compound  space group  system  theory  result  experiment
CaMgSb  I4/mmm  -  DFT (PBEsol)  lattice parameter along the a axis 4.420 Å; lattice parameter c 16.01 Å; mass density 3.951 g/cm³; mean nearest-neighbor separation 3.103 Å  -
FeRuCu2O8  No. 82  -  r2SCAN meta-GGA  net spin moment 0.10 μB per atom  -
chalcopyrite AgGaSe2  I-42d  +2.25% shear strain between [001] and [110]  r²SCAN50  onset of the high-absorption region (α ≥ 10/μm) 4.484 eV; 589 nm reflectivity 16.07 %; refractive index n (λ = 589 nm) 2.338; extinction coefficient k at 589 nm 0.000; refractive index n (λ = 193 nm) 2.842; extinction coefficient k at 193 nm 1.100  unstrained AgGaSe2 (chalcopyrite, I-42d): refractive index = 2.57
Mn7Fe  No. 225  -  r2SCAN meta-GGA  average DOS within approximately ±0.2 eV of the Fermi level 1.318 states/eV per atom; Voigt–Reuss–Hill shear modulus 153.5 GPa; E_Hill 392.0 GPa; elastic stiffness coefficient c11 421.5 GPa; elastic stiffness coefficient c12 228.3 GPa; elastic stiffness coefficient c44 209.4 GPa  -